Calculated properties

Ag at the Σ3 (111)[1-10] symmetric tilt grain boundary in bcc Mo, substituting for Mo, 5.82 solute atoms per nm² / r²SCAN + Landauer transport (remark: this method missed its lab check on pure metals' clean boundaries; may not be converged) / change in specific resistance relative to the clean grain boundary 0.553 fΩ m² / areal resistance 1.34 fΩ m² / mean reflection coefficient for electrons 61.9 % / area-normalised Landauer conductance, G/A 0.4621 ×10¹⁵ S/m²